Calculations on HI adsorbed on W(110) with optB88-vdW//rev-vdW-DF2 (remark: the same calculation in rev-vdW-DF2 missed its lab check) yield an adsorption energy (negative if bound) of -0.79 eV. Calculations on SiH₂I₂ on clean α-Al₂O₃(0001) (molecular adsorption, coverage 0.73 nm⁻²) with HSE06-D3//r2SCAN+rVV10 (remark: not checked against measurements; at best metastable, as a reacted form is lower in r2SCAN+rVV10) yield an adsorption energy (negative if bound) of -1.67 eV. Calculations on Al(C₂H₅)Cl₂* on Al/Ir-terminated IrAl(110) with RPBE//rev-vdW-DF2 (remark: the same calculation in rev-vdW-DF2 missed its lab check) yield an adsorption energy (negative if bound) of -0.91 eV and a formation energy (against Al(s), CH4(g), HCl(g) and H2(g)) of -1.40 eV. With rev-vdW-DF2, we obtain for C2H4 adsorbed on TiN(111), with a full layer of O in the places of the next N, and H on one O in three (coverage 1.08 per nm², intact) (remark: not checked against measurements; an idealized termination) an adsorption energy (negative if bound) of -0.36 eV. With ωB97M-V//r2SCAN+rVV10, we obtain for atomic H adsorbed on hydroxylated monoclinic HfO2(001), with 7.6 bridging OH per nm² (coverage 0.95 per nm²) (remark: not checked against measurements) an adsorption energy (negative if bound) of -0.27 eV and an adsorption energy (against half a free H2 molecule) of 2.08 eV. Calculations on aniline adsorbed on Si(110), with one H on each top Si atom (molecular adsorption, coverage 0.80 nm⁻²) with r2SCAN+rVV10 (remark: not checked against measurements) yield an adsorption energy (negative if bound) of -0.49 eV. With RPA@PBEsol//r2SCAN+rVV10, we obtain for AlMe2Cl adsorbed on a free monolayer of MoS2 (molecular adsorption, coverage 0.72 nm⁻²) (remark: not checked against measurements; counts from the monomer, though the vapour can be largely dimers) an adsorption energy (negative if bound) of -0.43 eV. Calculations on acetylacetone (enol) adsorbed on hydroxylated bixbyite In2O3(111), with 3.4 bridging OH per nm² (coverage 0.56 per nm², intact) with RPBE-D3//r2SCAN+rVV10 (remark: not checked against measurements; at best metastable, as a reacted form is lower in r2SCAN+rVV10; a bond of the surface opens) yield an adsorption energy (negative if bound) of -0.33 eV.